Computed values

| Compound | Symmetry | System | Theory | Remark | Result |
|---|---|---|---|---|---|
| NbBiO4 | C2/c | Mo(Nb), substitution level 1/4 | PBEsol+SOC | - | M_tot per cell 0.971 Bohr magnetons; maximum site-projected spin moment 0.680 Bohr magnetons; magnitude of the largest atomic orbital magnetic moment 0.045 Bohr magnetons |
| Ga3In3STe5 | - | Te(S)^0 in a sheet, 60-atom supercell | DFT (LDA) | doubtful | VBM depth below vacuum 5.32 eV |
| AuCu5Zn2 | Pbam | Ag substituting for Au, 1 in 4 | r2SCAN+rVV10 | - | electronic density of states near the Fermi level (within about 0.4 eV) 0.278 states/eV per atom |
| CdMo4GeC2 | Amm2 | - | r2SCAN+rVV10 | - | electronic density of states near the Fermi level (within about 0.4 eV) 0.499 states/eV per atom |
| Rh5Ge2Si | Pbam | (100) surface, 13.4 Å slab | r2SCAN+D3(BJ) | - | electronic density of states near the Fermi level (within about 0.2 eV) 0.616 states/eV per atom |
| ceria (CeO2) | - | Ge(O), x_Ge = 6.25% | PBE0-1/3 | - | calculated HOMO-LUMO energy gap ΔE_HL 2.431 eV |
| Al3Ru6TaTi2 | P-3m1 | - | DFT-HSE06 | - | electronic density of states near the Fermi level (within about 0.4 eV) 0.545 states/eV per atom |
| V2Ti2GeSi | P4mm | Zr(V), substitution level 1/8 | DFT-HSE06 | - | electronic density of states near the Fermi level (within about 0.4 eV) 0.460 states/eV per atom |
| MnV3Zr2 | R-3m | Ti(Zr), substitution level 1/8 | r2SCAN+rVV10+SOC | - | electronic density of states near the Fermi level (within about 0.4 eV) 1.014 states/eV per atom |
| Al2Ga3PAs4 | Cm | (010) surface, 6.0 Å slab | HISS+SOC | - | electron affinity χ 4.78 eV |
| Al2Zn4Ca | I4/mmm | Va(Zn)^0, 28-atom simulation cell, with respect to the elemental phases | AM05 | doubtful: it includes the strain energy of another functional's geometry | formation enthalpy 0.32 eV |
| Ga3FeNb2 | P63/mmc | (10-10) surface, 13.1 Å slab | DFT-r2SCAN | - | electronic density of states near the Fermi level (within about 0.2 eV) 0.537 states/eV per atom; spin polarisation of the electronic states near the Fermi level -14.01 %; maximum site-projected spin moment 2.135 Bohr magnetons |